Simulation summary

According to r2SCAN, Ba2(OH)2IBr in P3m1, No. 156 has a shortest O–H distance of 0.97 Å, a shortest Ba–O distance of 2.68 Å, a shortest H–Br distance of 3.12 Å and a shortest H–I distance of 3.25 Å. According to r2SCAN, YSc3 in Imm2, No. 44 has a spontaneous magnetization of 0.29 T and an electron spin polarisation at ε_F of -10 %. At the r2SCAN level, ZrPt6Sn in P4/mmm, No. 123 shows an atomic volume of 16.3 Å³ per atom. At the r²SCAN+rVV10 level, C10H8N2O in P-1 shows an average Bader volume of C of 9.8 Å3, an average Bader volume of H of 6.0 Å3, an average Bader volume of O of 14.0 Å3 and an average Bader volume of N of 22.3 Å3.